Simulation summary

A free-standing [100] nanowire (d = 0.55 nm) of Al1 Pt1 [P213] (8 atoms/cell, cell formula Al4Pt4, 300 K, I ∥ wire axis) was studied in DFT (r2SCAN) (remark: not checked against measurements; partly reconstructed from the ideal cut), where its ballistic conductance at E − E_F = -0.2 eV equals 4.74 G₀, its ballistic conductance at E − E_F = -0.1 eV equals 4.99 G₀, its ballistic conductance at E − E_F = +0.1 eV equals 4.81 G₀ and its ballistic conductance at E − E_F = +0.2 eV equals 4.23 G₀. A free-standing 1.57 nm diameter [110] nanowire of Cu [Fm-3m] (43 atoms per repeat, 300 K, current along the wire) was studied in RPBE on rescaled r2SCAN geometries (remark: not checked against measurements), where its conductance in the ballistic limit equals 28.1 G₀, its Sharvin conductance per unit area equals 1.06 ×10¹⁵ S/m², its (G_bal/A)/(G_bal/A)_bulk equals 0.949 and its fraction of bulk conductivity at the same constant scattering time equals 0.882. A free-standing [100] nanowire (d = 0.55 nm) of aluminium [Fm-3m] (temperature 300 K, axial current flow, 6 atoms in the 1D unit cell) was studied in PBEsol on rescaled r2SCAN geometries (remark: not checked against measurements; partly reconstructed from the ideal cut), where its conductance in the ballistic limit equals 5.03 G₀, its Sharvin conductance per unit area equals 1.61 ×10¹⁵ S/m², its (G_bal/A)/(G_bal/A)_bulk equals 1.04 and its fraction of bulk conductivity at the same constant scattering time equals 0.993. A free-standing [110] nanowire (d = 0.48 nm) of tungsten silicide [I4/mmm] (6 atoms/cell, cell formula W2Si4, 300 K, I ∥ wire axis) was studied in PBEsol + non-self-consistent spin-orbit coupling on rescaled r2SCAN geometries (remark: not checked against measurements; partly reconstructed from the ideal cut; run without spin, though it may be magnetic), where its ballistic conductance at E − E_F = -0.2 eV equals 2.22 G₀, its ballistic conductance at E − E_F = -0.1 eV equals 1.99 G₀, its ballistic conductance at E − E_F = +0.1 eV equals 1.11 G₀ and its ballistic conductance at E − E_F = +0.2 eV equals 2.74 G₀.